B2GP-PLYP-D3(BJ)//ωB97X-D3(BJ) predicts that the gas-phase reaction e + CH2FCHF → CH2FCF + H⁺ + 2e (parent molecule: 1,2-difluoroethyl radical) (remark: not checked against measurements) has a minimum energy thermochemically required for the reaction at 0 K of 17.46 eV.
DFT-PBEsol predicts that the polar Pca2₁ phase of Hf0.5Zr0.5O2 with 6.25 cat.% Sb and compensating vacancies on 1.56% of O sites (zero external stress, one special quasi-random Hf15Zr15Sb2O63 cell, domain-wall-free switching with interchange of the spacer and polar layers) (remark: the same calculation in r2SCAN+rVV10 missed its lab check; another path to the same state is lower; real films switch at far lower fields) has a forward intrinsic coercive field (maximum-slope estimate from the switching path) of 16.8 MV/cm and an intrinsic coercive field from the maximum slope of the switching path, backward of 13.3 MV/cm.
optB88-vdW//r2SCAN+rVV10 gives the reaction aniline → NHPh* + H* (by N-H scission) on clean Ru(0001) (1.01 nm² of surface per supercell) (remark: not checked against measurements) a reaction energy to the adsorbed products relative to the separated reactants (annealed surface) of -2.73 eV.
PBEsol on HSE06 geometries predicts that an aluminum–nitrogen divacancy in wurtzite AlN in #186 (charge +3, spin 3/2, about Cs symmetry, nucleus: Al with 4 N at 1.87 to 1.88 Å, 1.88 Å from the atom with the most spin) (remark: a state with opposed spins is lower; the ground state is unsure) has a ²⁷Al quadrupolar coupling constant of -2.24 MHz and a ∫(ρ↑ − ρ↓) dV over the atom's Voronoi cell of 0.003 electrons.
rev-vdW-DF2 predicts that decomposition of adsorbed Ir(C2H4)2 to adsorbed Ir(C2H4) and adsorbed C2H4 on the Ir(211) surface (remark: this method puts whole depositions too far uphill) has a reaction energy with each species adsorbed separately of -0.76 eV.
HSE06 ΔSCF on r2SCAN geometries predicts that a Zn atom (neighbours O at 1.92, 1.99 and 2.07 Å; H at 1.61 Å; nearest metal Zn at 2.74 Å; 1.61 Å from the defect) at interstitial H (charge -1; as H on metal; nearest metals Zn at 1.6 Å, Zn at 1.7 Å, In at 3.0 Å, Zn at 3.3 Å and In at 3.4 Å) in amorphous In-Zn oxide (In:Zn = 2:1) (remark: not checked against measurements; a learned potential made the glass; usually not the lowest form at this charge; without the cell's charged background, about 0.2 eV higher per unit of positive charge) has a XPS chemical shift ΔEb of the Zn 2p level relative to its mean in the defect-free film of 0.04 eV.
hybrid DFT (HSE06) predicts that a native silicon interstitial in diamond cubic Si (charge +1, spin 1/2, about C3v symmetry, nucleus: Si with 4 Si at 2.38 to 2.39 Å, 2.79 Å from the atom with the most spin) (remark: this charge is never the stable one) has a ∫(ρ↑ − ρ↓) dV over the atom's Voronoi cell of 0.013 electrons, a spin-up minus spin-down s occupation in the atom's PAW sphere of 0.010 electrons, a l = 1 component of the spin population in the atom's PAW sphere of -0.001 electrons and an integrated d spin density inside the atomic PAW sphere of 0.001 electrons.
PBEsol on r2SCAN geometries gives ruthenium at the hafnium position in cubic HfN in #225 (Δμi ≤ 0 and vacancy E_f ≥ 0 as the only bounds on the rich limits, no limits from other compounds) (remark: not checked against measurements) a defect formation energy of dissolved Ru, Hf-rich chemical potentials, bulk Ru reference of 4.39 eV and a defect formation energy of dissolved Ru, N-rich chemical potentials, bulk Ru reference of 2.49 eV.
rev-vdW-DF2 gives CHOH* → CH* + OH* on N/Ti-terminated TiN(100) a TS C···O distance (bond cleavage) of 1.99 Å, a magnitude of the imaginary frequency at the transition state in the rigid-slab approximation of 294 cm-1, a net adsorbate charge at the transition state from Bader analysis of -0.31 e and a ΔZPE‡ (forward) of -0.07 eV.
RPBE//r2SCAN+rVV10 gives the removal of one surface atom as Al(g) on Al(100) surface carrying 12.6 adsorbed hydrogen atoms per nm², with no termination before adsorption (periodic surface cell, 1.27 nm² in area) (remark: not checked against measurements; an upper bound) a removal energy at the easiest site found, with any ligands taken from the surface of 3.74 eV.
hybrid DFT (HSE06) gives wurtzite-type GaN with beryllium substituted on 8.33% and tin on 8.33% of the cation sites (stress-free, Ga40Be4Sn4N48 SQS supercell, one configuration) (remark: the same calculation in r2SCAN+rVV10 missed its lab check) a high-frequency relative permittivity ε∞ perpendicular to c of 5.21 and a high-frequency dielectric constant parallel to the c axis of 5.40.
ωB97X-D3(BJ) predicts that gaseous RhBr (name: rhodium monobromide) has a zero-point energy correction of 0.016 eV and a harmonic vibrational frequency of 262 cm-1.
transition-state theory on optB88-vdW//r2SCAN+rVV10 predicts that HfCl4 adsorbed on a full inhibitor layer of bis(dimethylamino)dimethylsilane (bound by SiMe2(NMe2)2 + H* → SiC4H12N* + C2H7N; 2.0 per nm²), less one molecule per cell, on β-Si3N4(0001) with 6.0 OH and 6.0 NH per nm² (1.50 nm² cell) (remark: not checked against measurements; the slab has a lower form; with estimated vibrations) has an Arrhenius Ea for molecular desorption at 250 °C of 1.74 eV, a decadic logarithm of the molecular desorption rate constant in s⁻¹ at 150 °C of -2.6, a decadic logarithm of the molecular desorption rate constant in s⁻¹ at 250 °C of 1.3 and a decadic logarithm of the molecular desorption rate constant in s⁻¹ at 350 °C of 4.0.
r2SCAN-D4/SMD//B3LYP-D4 predicts that the breaking of the In-As bond in a cluster model of InAs, In(OH)2(H2O)-AsH2, on reaction with H2SO4 in the aqueous phase (microsolvated by 3 additional H2O, c(preassociated etchant) = 1 mol/L, entering ligand first adds to the metal center) (remark: this method missed its lab check; no saddle was found, so a constrained structure stands in for it; includes the metal's uptake of water; the metal may hold too few waters) has a relative Gibbs energy of TS4 (In-As bond breaking, 25 °C, separated reactants set to zero) of -7.7 kJ mol⁻¹.
PBE0-D3(BJ)//ωB97X-D3(BJ) predicts that the gas-phase dissociative electron attachment e⁻ + RuO2F → RuOF⁻ + O (remark: not checked against measurements; a ground state's spin is unsure) has a minimum energy thermochemically required for the reaction at 0 K of 2.47 eV.
DFT (r2SCAN) gives (Y, Ta) co-doped monoclinic ZrO2 (P21/c) with 6.25% Y and 6.25% Ta on the cation sites (stress-free, Zr28Y2Ta2O64 SQS supercell, one configuration) (remark: not checked against measurements) a ΔE relative to the polar Pca2_1 phase of -44.2 meV per formula unit.
PBE0-D3(BJ) gives gaseous Mg(iPr)2 a d_Mg-C (central atom-ligand bond) of 2.119 Å, an intrinsic atomic orbital charge on the central Mg of 1.33 e and a QTAIM atomic charge q(Mg) at the central atom of 1.51 e.
r2SCAN molecular dynamics predicts that one impact of a neutral 15 eV Ar atom on adsorbate-free monoclinic HfO2(-111) (incident along the normal, aimed at a point 0.1 Å from the middle of the widest gap between the top atoms, on a line that passes 0.30 Å from O 2.0 Å below the top and 1.78 Å from Hf 1.5 Å below the top, slab at 0 K, depths below the host's highest atom, negative above it) (remark: one trajectory, not a mean) has a slab KE at t = 156.6 fs of 3.57 eV.
r2SCAN ΔSCF on r2SCAN+rVV10 geometries gives an Al atom (bonded to 2 O and 2 C; one of 2 alike) of gaseous isopropoxodimethylaluminium dimer ([AlMe2(OiPr)]2) (single molecule in vacuum) (remark: its lab check passed, but lacked some of these elements) an Al 2p3/2 BE shift from Al with 3 bonded Cl neighbors in AlCl3 vapor of -3.81 eV, an Al 2p3/2 initial-state shift vs. Al bound to 3 Cl in AlCl3(g) of -3.60 eV and a final-state contribution to the Al 2p3/2 core-level shift relative to Al bonded to 3 Cl in gas-phase AlCl3 of -0.21 eV.
scalar-relativistic ωB97M-V predicts that a neutral Tc atom interacting with a neutral Pt atom in vacuum (most stable electronic state found, E = 0 for the dissociated atoms) (remark: not checked against measurements) has an E_int at R = 0.4 Å of 7634.2 eV, an E_int at R = 0.45 Å of 5306.1 eV, an E_int at R = 0.5 Å of 3764.7 eV, an E_int at R = 0.6 Å of 2044.8 eV, an E_int at R = 0.7 Å of 1179.9 eV and an E_int at R = 0.8 Å of 691.1 eV.
DFT (r2SCAN) gives hexagonal TaN in #187 (WC-type, (0001)[2-1-10] shear, other stress components relaxed) (remark: this method missed its lab check; in r2SCAN an instability sets in before the peak) a theoretical strength in shear τth (first local maximum of the Cauchy stress) of 40.4 GPa and an ideal-strength-to-shear-modulus ratio of 0.161.
DFT (r2SCAN) gives an O atom (bonded to 1 Ga and 2 Zn; 2.47 Å from the defect) at an O vacancy holding two H (charge 0; as two H on metals; the missing O was bonded to 1 In, 1 Ga and 2 Zn; nearest metals Ga at 1.8 Å, Zn at 1.8 Å, Zn at 2.5 Å, In at 2.9 Å and Zn at 3.5 Å) in amorphous In-Ga-Zn-O (In:Ga:Zn = 1:3:6) (remark: not checked against measurements; a learned potential made the glass; includes a lasting rearrangement of the glass; with the core hole its sign may differ) an initial-state contribution to the O 1s binding energy shift from the average over O atoms in the defect-free film of 0.03 eV and a change in the atom's initial-state O 1s binding energy on introducing the defect of -0.31 eV.
DD-PBE0 on HSE06 geometries predicts that Mn on Ga's site in InGaZnO4 in P2/m (Ga and Zn ordered in rows, charge 0, spin 2, about Cs symmetry, nucleus: In with 6 O at 2.15 to 2.27 Å, 3.66 Å from the atom with the most spin) has a NQCC of ¹¹⁵In of 216 MHz and a ∫(ρ↑ − ρ↓) dV over the atom's Voronoi cell of 0.002 electrons.
DFT (r2SCAN) gives Cu on Ge's site in diamond-cubic Ge in Fd-3m (net spin 2 μB at charge -1 and 1 μB at charge -2) (remark: the spin is unsure; depends on the cell's size; the carrier changes its orbital on the way; such barriers missed their lab check, and real ones can be far lower) a Marcus barrier for electron capture in charge state -1 of 0.11 eV and a Marcus hole-capture barrier, q = -2 of 0.62 eV.
r2SCAN+rVV10 gives the reaction Ge2H6 → GeH2(GeH3)* + H* (opening one of the surface's Si-O bonds) on dried amorphous SiO2, with strained, exposed Si and 1.4 free OH per nm² (1.45 nm² cell) (remark: one patch of a glass that a learned potential made; the slab has a lower form) a dTS(Ge–O) of the bond formed in the reaction of 2.17 Å, a dTS(H–Si) of the bond formed in the reaction of 1.53 Å, a dTS(Ge–H) of the bond cleaved in the reaction of 1.87 Å, a dTS(O–Si) of the bond cleaved in the reaction of 1.95 Å, a lower limit of the transition-state imaginary frequency of 203 cm-1 and a ΔZPE‡ relative to the separated reactants of 0.07 eV.
optB88-vdW//r2SCAN+rVV10 gives the reaction O-H* + HfCp(NMe2)3 → O-Hf(C5H5)(NMe2)2* + HNMe2 (HfCp(NMe2)3 = (cyclopentadienyl)tris(dimethylamido)hafnium) on hydroxylated monoclinic ZrO2 (-111) surface with a bridging OH density of 4.5 nm⁻² (1.33 nm² of surface per supercell) (remark: r2SCAN+rVV10 missed its lab check on barriers; a lower, reacted state exists; includes a rearrangement of the surface) a surface reaction barrier starting from the adsorbed state of 0.07 eV.
harmonic transition-state theory on RPBE//rev-vdW-DF2 predicts that SiBrCl* dissociation to SiCl* + Br* over the hexagonal MoSi2(10-11) surface with Si termination (remark: the surface itself rearranges) has a log10 kf(200 °C) in s⁻¹ of 8.7, a log10 kf(300 °C) in s⁻¹ of 9.4, a log10 kf(400 °C) in s⁻¹ of 9.9 and a lg(k_rev/s⁻¹) at 300 °C, site-normalised, unit coverages of 5.5.
rev-vdW-DF2 on r2SCAN+rVV10 geometries gives one Pb atom on free-standing single-layer h-BN with a one-ring hole of six atoms, mono-H-terminated at its 6 rim atoms (remark: the same calculation in r2SCAN+rVV10 missed its lab check) an E_sheet + E_free atom − E_sheet+atom at the most stable site of 0.60 eV, an energy at the penetration transition state, referenced to the free atom of 0.49 eV, an energy at the most stable site relative to an adatom on the pristine sheet of -0.11 eV and a transition-state energy of through-layer migration, adatom on the pristine layer as reference of 0.97 eV.
DFT (r2SCAN) predicts that substitutional S on the Sc sublattice at the L12 Al3Sc Σ11[1-10](113) STGB (solute at the Sc site with the most free volume, 1 atom per 1.11 nm²) (remark: not checked against measurements; the solute relaxes over 1 Å off that site) has a bulk-to-segregation-site energy difference for the solute, substitutional in bulk Al3Sc as reference (negative = exothermic segregation) of -1.02 eV.
PBE0-D3(BJ) gives the gas-phase reaction Rh(iPr-amd)(chd) → Rh(iPr-amd) + chd (chd: 1,3-cyclohexadiene, iPr-amd: N,N'-diisopropylacetamidinato) a min. d(Rh-C) to the dissociating ligand, reactant structure of 2.075 Å, a maximum Rh-C distance to the leaving ligand in the reactant of 2.134 Å, a total Wiberg-Mayer bond order to the leaving ligand of 1.88, a q_Bader(leaving ligand) in the reactant of -0.13 e and an electronic dissociation energy to frozen fragments of 461 kJ mol⁻¹.
hybrid DFT (HSE06) gives N on O's site next to N on O's site in anatase TiO2 in I41/amd (in its lowest form at each charge) (remark: not checked against measurements) a change in defect formation energy at -1.5% volumetric strain under hydrostatic deformation, charge state +2, Fermi level at the VBM of 224 meV, an E_form(ε_biax = -2%) − E_form(ε_biax = 0), (001) plane, q = +2, EF = EV of 77 meV and an E_form(ε = -1%) − E_form(ε = 0), uniaxial σ ∥ [100], q = +2, EF = EV, lowest-energy orientation of -60 meV.
HSE06 on r2SCAN+rVV10 geometries gives La-doped wurtzite AlN with La on 8.33% of cation sites (zero stress, single Al44La4N48 SQS, lowest-energy unconstrained switching path found, 48 f.u. reversed) (remark: not checked against measurements) an energy barrier to polarisation reversal, ΔEb of 52.2 meV per formula unit.